DFT results

compound  symmetry  system  theory  result
CuPH2  No. 93  -  r²SCAN+rVV10  volume 12.8 Å³ per atom
potassium metaborate  No. 167  -  r2SCAN  electronic permittivity 2.32; lowest optical vibration 58 cm⁻¹; highest vibration at Γ, with the longitudinal shift 1548 cm⁻¹; polar coupling factor 1/ε∞ − 1/ε0 0.245
sodium yttrium sulfide  No. 166  temperature: 300  r2SCAN  lattice thermal conductivity in its best direction at 300 K by the Boltzmann equation in r2SCAN 5.90 W/(m K); mean lattice thermal conductivity with one isotope of each element at 300 K by the Boltzmann equation in r2SCAN 4.75 W/(m K); share of the heat-carrying phonons' scattering that is by four-phonon collisions at 300 K by the Boltzmann equation in r2SCAN 12 %; free path beyond which half of the heat is carried at 300 K by the Boltzmann equation in r2SCAN 17.7 nm
Cu2BeSiS4  I-42m  -  Boltzmann equation in r²SCAN  share of the lattice thermal conductivity that is tunnelling between modes at 300 K by the Boltzmann equation in r2SCAN 2 %; mean lattice thermal conductivity in r2SCAN at 300 K 10.1 W/(m K); ratio of the best direction's lattice thermal conductivity to the worst's at 300 K by the Boltzmann equation in r2SCAN 1.14; lattice thermal conductivity in its worst direction at 300 K by the Boltzmann equation in r2SCAN 9.21 W/(m K); mean width of the phonons, as a share of their frequency, at 300 K by the Boltzmann equation in r2SCAN 2.1 %